| compound | space group | case | theory | remark | highest zone-center phonon [cm-1] |
|---|---|---|---|---|---|
| tungsten monophosphide (WP) | P-6m2 | at the lattice parameters of NbP | PW91 | without LO-TO splitting | 339 |